Computed values

Compound & Case & Theory & Remark & Shortest Al–N bond [Å] & Longest Al–N bond [Å] & r(Al_surf–O_ads) [Å] \\
\hline
(3OH + H$_2$O)/AlN(0001) with one adsorbate on each top-layer Al & surface Al atom (bonded to 3 N, and to O of the adsorbate; 1.8 Å below the adsorbate-free surface's top heavy atom) beside reacted acetic acid (split into C2H3O2 (on Al) and H (on O)), coverage 1.00 per nm² & r²SCAN+rVV10 & the slab has an unscreened polarization field; the surface is metastable, as it has a lower form; other products may be lower & 1.88 & 1.89 & 1.77 \\